Computed values

When Nb on Zr's site next to interstitial H in monoclinic ZrO2 [P21/c] is calculated with HSE06, the binding energy (positive if they attract) (Nb_Zr(+1) + H_i(+1) → Nb_Zr–H_i(+2)) is -0.11 eV, the binding energy (positive if they attract) (Nb_Zr(0) + H_i(+1) → Nb_Zr–H_i(+1)) is 0.09 eV, the binding energy (positive if they attract) (Nb_Zr(+1) + H_i(-1) → Nb_Zr–H_i(0)) is 0.67 eV, the binding energy (positive if they attract) (Nb_Zr(0) + H_i(-1) → Nb_Zr–H_i(-1)) is 0.26 eV and the binding energy (positive if they attract) (Nb_Zr(-1) + H_i(-1) → Nb_Zr–H_i(-2)) is -0.07 eV. When a complex of titanium at the hafnium position and nitrogen at the oxygen position in baddeleyite-type hafnium dioxide is calculated with PBE0 (remark: the host may rearrange around N_O(+3)), the binding energy (positive if they attract) (N_O(+3) + Ti_Hf(0) → N_O–Ti_Hf(+3)) is 1.24 eV. We ran PBE0 on a complex of copper in an interstitial position and magnesium at the silicon position in α-quartz silicon dioxide [P3221, No. 154] (remark: Mg_Si–Cu_i can rearrange into a lower defect; the host may rearrange around Mg_Si(0)) and found that its binding energy (positive if they attract) (Mg_Si(0) + Cu_i(+2) → Mg_Si–Cu_i(+2)) is 1.93 eV. When a complex of an oxygen vacancy and an aluminum vacancy in theta-aluminium oxide [C2/m, No. 12] is calculated with HSE06 (remark: v_Al(-3) may not be converged), the binding energy (positive if they attract) (Fermi level at mid-gap) is 4.57 eV and the binding energy (positive if they attract) (Fermi level at the conduction band's bottom) is 0.20 eV.